Simulation summary

formula & space group & functional & result \\
\hline
W$_{2}$LaB$_{6}$ & No. 71 & DFT-r2SCAN & B 2p orbital occupancy per atom 2.5; band center ε_2p − E$_{F}$ of occupied B states -5.04 eV \\
Pt$_{6}$NiSc & No. 123 & DFT-r2SCAN & largest sphere-integrated spin magnetic moment 1.22 μ_B \\
ZnRu$_{3}$La$_{3}$ & No. 11 & DFT-r2SCAN & heat of formation -0.2 eV atom⁻¹ \\
Ni3ZnB & P63/mmc & DFT-r2SCAN & optical reflectivity R at 450 nm 32 %; optical reflectivity R at 550 nm 53 %; optical reflectivity R at 633 nm 64 %; optical reflectivity R at 650 nm 64 % \\